Calculated properties

Task: estimate the DFT (r2SCAN) result for a thin film exposing the (11-20) face of cadmium silicon arsenide (thickness t ≈ 8 Å (ordered-cell indices), Bi substitution at the outermost As sites).
Answer: calculated E_gap 0.4 eV

Q: What does PBE+D3(BJ) give for substitutional antimony on the selenium site (Sb_Se) (next to 3 W) in ordered W0.5Mo0.5Se2 (space group No. 187) (1/16 substitution)?
A: The lattice constant a is 3.281 Å, the c-axis lattice parameter is 12.80 Å, the average distance from the impurity site to the 3 nearest atoms is 2.760 Å and the ΔV_atom/V_atom is 0.652 %.